First-principles data

Mo(110) (bare) versus the hydroxylated monoclinic ZrO2(-111) surface (4.5 bridging OH groups per nm²), initial uptake of dicarbonyl(methylcyclopentadienyl)(nitrosyl)molybdenum with no inhibitor, gas-phase precursor at a pressure of 10 Pa
functional: transition-state theory on r2SCAN+rVV10 (no better than guessing on published processes)
remark: this method missed its lab check on sticking probabilities; first steps on ideal surfaces, not a film's selectivity; this approach missed its lab check on selectivity; uptake on Mo(110) may be too high
log10 of the ratio of the uptake rate on Mo(110) to that on ZrO2 at 150 °C: 5.4
log10 of the ratio of the uptake rate on Mo(110) to that on ZrO2 at 250 °C: 5.4
log10 of the ratio of the uptake rate on Mo(110) to that on ZrO2 at 350 °C: 5.5